According to HSE12, substitutional S on the Te site (STe) (site 2 of 7) in Sn3Ge5SeTe7 in P1 (1 in 14) has a theoretical widest gap near the Fermi level of 0.668 eV and a theoretical gap between filled and empty levels of 0.668 eV. According to r²SCAN, a neutral Sb vacancy (site 1 of 4) in Ga5Al2Sb7 in P1 (28-atom cell, from the pure elements) (remark: doubtful: it includes the strain energy of another functional's geometry) has a formation energy of 3.55 eV. According to PBEsol, Mn3PtNi4 intermetallic in Cmmm has a formation energy of -0.06 eV/atom. According to PBEsol, Zn substituting for Fe in Nb2V3Fe in R-3m (1 in 4) has a density of states within about 0.4 eV of the Fermi level of 1.009 states/eV per atom. At the SCAN level, K substituting for Sr in SrAu4In in F-43m (25% K) shows a density of states within about 0.4 eV of the Fermi level of 0.485 states/eV per atom. At the HSE06 level, MgYLuNi9 intermetallic in R3m (remark: doubtful) shows a magnetic moment of 0.28 μB/atom. According to r²SCAN, Nb substituting for Ta (4-fold site) in Ta2W2S7Te in P1 (1 in 4) (remark: doubtful: it includes the strain energy of another functional's geometry) has a substitution energy of -0.14 eV. At the PBEsol level, AuCuSi2 in P2/m shows a density of states within about 0.4 eV of the Fermi level of 0.166 states/eV per atom. According to HSE06, the (11-20) surface of Hf4Sb2AsP in P-3m1 (5.7 Å film) has a work function of 4.07 eV. At the HSE06 level, the (11-20) surface of AgZnGa intermetallic in P3m1 (7.3 Å film) shows a theoretical band gap of 0.00 eV. At the PET-OMat-S+D3(BJ) (machine-learned potential) level, a freestanding sheet of WMo2Se3Te3 in Cm (1 layer) shows a cleavage energy of 0.57 J/m2. According to LAK, a neutral In antisite on the Rh site (InRh) in indium rhodium fluoride InRhF6 in C2/m (32-atom cell) has a theoretical widest gap near the Fermi level of 2.590 eV and a theoretical gap between filled and empty levels of 2.590 eV. At the r2SCAN+SOC level, the (100) surface of NbWMo2 in Immm (9.5 Å film) shows a surface energy of 3.66 J/m2. At the r²SCAN level, the (110) surface of Ti2In3 in P4/m (9.5 Å film) shows a mean distance to the nearest neighbour of 2.875 Å, a distance between the film's outermost nuclei of 9.745 Å and a shortest distance between two atoms of 2.760 Å. According to r²SCAN, the yttrium scandium telluride YSc2Te4 in C2/m has a shortest distance between two atoms of 2.906 Å. At the PET-OMat-S (machine-learned potential) level, Ca6PdBi2 intermetallic in P-62m shows a bulk modulus of 32 GPa.